crystal	symmetry	theory	magnetization M [μB per atom]
trigonal Hf6Ta3Sn4C6	P-3m1, #164	DFT-PBEsol	0.00
hexagonal AlS (aluminum monosulfide)	P-62c, #190	rev-vdW-DF2	0.00
orthorhombic Ba2GeO4 (barium orthogermanate)	Pnma, #62	DFT (r2SCAN)	0.00
tetragonal CaCu2O4	I4_1/a, #88	r2SCAN+U	0.00